Calculated properties

crystal  space group  system  functional  remark  result
Sn3Ge11Si2  P3m1  neutral Sn vacancy (site 2 of 3), 48-atom cell, from the pure elements  PET-OMat-S (machine-learned potential)  -  defect formation energy 1.77 eV
InSb3S6  P21/m  sheet, 2 layers  LDA  doubtful: the cells may differ in a second way, such as a distortion that only some of them made, so their differences needn't come from the stated change  EA 4.75 eV